DFT results

Q: What does GGA-PBEsol give for hexagonal KZr5Se6 (potassium zirconium selenide) (space group P-6m2, no. 187)?
A: The shear modulus is 56 GPa and the Young's modulus is 139 GPa.

Q: What does r²SCAN give for MnFe3N4 (space group Pmc21)?
A: The shear modulus is 47 GPa and the Young's modulus is 128 GPa.

Task: estimate the r²SCAN+rVV10 result for ReAsTeO7 (space group Pc).
Answer: shear modulus 17 GPa and Young's modulus 42 GPa

Q: What does r²SCAN+rVV10 give for orthorhombic Zn2InAsTe2 (space group Imm2, no. 44)?
A: The shear modulus is 26 GPa and the Young's modulus is 67 GPa.

Q: What does r²SCAN+rVV10 give for Nb3V2Ge3C (space group P63/mcm)?
A: The shear modulus is 120 GPa and the Young's modulus is 293 GPa.

Task: estimate the r²SCAN+rVV10 result for monoclinic Ti2MoTe2S4 (space group P2_1/m, no. 11).
Answer: shear modulus 26 GPa and Young's modulus 65 GPa

Task: estimate the r²SCAN+rVV10 result for tetragonal Zr2O3Se (space group P4/nmm, no. 129).
Answer: shear modulus 62 GPa and Young's modulus 150 GPa

Q: What does r²SCAN give for tetragonal LaPr2BiO4I4 (space group P4mm, no. 99)?
A: The shear modulus is 17 GPa and the Young's modulus is 42 GPa.